DFT results

Compound  Space group  Case  Theory  Remark  Result
V_N near the Si3N4/Si(111) interface  -  layer: amorphous Si3N4, distance from interface 2: 2.9 Å, bonded atoms: 3 Si  r2SCAN  one site in one model; one charge is only metastable; includes a wider rearrangement of the stack; the same calculation in HSE06 missed its lab check  transition level above valence band of Si (+1/-1) -0.19 eV; transition level above valence band of Si (0/-1) -1.27 eV
gas-phase dissociative ionization e⁻ + InMe3(PH3) → InMe2(PH3) + CH3⁺ + 2 e⁻  -  -  CCSD(T)//ωB97X-D3(BJ)  not checked against measurements  thermochemical threshold energy at 0 K 12.60 eV
AlNi  Pm-3m  Hf substituting for Ni at the (110) antiphase boundary, displacement vector 1/2[1-11], after lateral displacement from the ideal structure  RPBE on r2SCAN geometries  not checked against measurements  segregation energy (on the site nearest the fault plane, negative if bound) -0.696 eV
(benzene)(1,3-cyclohexadiene)ruthenium adsorbed on bare Co(0001)  -  coverage 1.19 per nm², intact  rev-vdW-DF2  partly dissociated, with a bond stretched by over 18%  shortest bond from adsorbate C to surface Co 2.02 Å
pair of neutral S and Pt atoms in vacuum  -  head-on impact, CM-frame energies, lowest electronic state obtained  scalar-relativistic r2SCAN  not checked against measurements; lacks spin-orbit coupling, which matters here  distance of closest approach (at 1 eV) 1.603 Å; distance of closest approach (at 3 eV) 1.556 Å; distance of closest approach (at 10 eV) 1.444 Å; distance of closest approach (at 30 eV) 1.277 Å; distance of closest approach (at 100 eV) 1.047 Å
bare Cu(111) versus methylated amorphous SiO2 (a model of SiOCH), with 2.8 Si-CH3 and 1.4 OH per nm²  -  initial uptake of bis(ethylcyclopentadienyl)ruthenium after the inhibitor 1-hexyne (100 Pa; a layer with a one-molecule gap in each cell wherever it stays), precursor at 10 Pa  transition-state theory on rev-vdW-DF2//r2SCAN+rVV10 (no better than guessing on published processes)  this method missed its lab check on sticking probabilities; first steps on ideal surfaces, not a film's selectivity; one patch of a glass that a learned potential made; the limits are for a further step that takes 1 s or no time; the slab may have a lower form; this approach missed its lab check on selectivity; uptake on Cu(111) is rough; uptake on SiOCH may be too high  lower limit of log10 of the uptake rate on Cu(111) over that on SiOCH (150 °C) 12.1; upper limit of log10 of the uptake rate on Cu(111) over that on SiOCH (150 °C) 17.2
the gas-phase dissociative electron attachment e⁻ + SiF2(NiPr2) → SiF(NiPr2)⁻ + F  -  -  B2GP-PLYP-D3(BJ)//ωB97X-D3(BJ)  not checked against measurements  thermochemical threshold energy at 0 K 4.80 eV
reaction GaCl3(AsH3)(g) + e⁻ → GaCl2(AsH3)⁺(g) + Cl(g) + 2e⁻  -  -  B2GP-PLYP-D3(BJ)//ωB97X-D3(BJ)  not checked against measurements  thermochemical threshold energy at 0 K 11.02 eV